1. aqueous conversion of [Zn(C3H4N2)2(OH)(H2O)]⁺ (distorted tetrahedral, singlet, ligand bound by 2 ring N, protonated at ring N ×2) to [Zn(C3H4N2)2(OH)(H2O)2]⁺ (trigonal bipyramidal, singlet, ligand bound by 2 ring N, protonated at ring N ×2), balanced by liquid water; ligand, in any protonation state: imidazole: LC-ωPBE-D3(BJ)/SMD//B3LYP-D4 with no outer waters (remark: not checked against measurements) Gibbs energy change under standard-state conditions at 25 °C 18.4 kJ mol⁻¹